compound; space group; functional; magnetic moment [μ_B/atom]
Zn(BF4)F; C2/c, monoclinic; DFT (r2SCAN); 0.00